Simulation summary

Sc4Ni2InSi4 (space group C2/m, no. 12)
functional: DFT (r2SCAN)
In quadrupolar coupling magnitude: 74.8 MHz
frequency of the uppermost In NQR line: 11.8 MHz

BiTi2Se6 (space group C2/m)
functional: r2SCAN+rVV10
Bi quadrupolar coupling magnitude: 147 MHz
frequency of the uppermost Bi NQR line: 23.9 MHz

Ru2NbSi (space group P4/mmm, no. 123)
functional: DFT (r2SCAN)
Nb quadrupolar coupling magnitude: 51.2 MHz
frequency of the uppermost Nb NQR line: 8.54 MHz
EFG tensor eigenvalue Vzz for Si: -1.65 ×10²¹ V/m²
EFG asymmetry parameter η at the Si site: 0.00

MnInF6 (space group P-1, no. 2)
functional: r2SCAN+U
In quadrupolar coupling magnitude: 207 MHz
frequency of the uppermost In NQR line: 34.5 MHz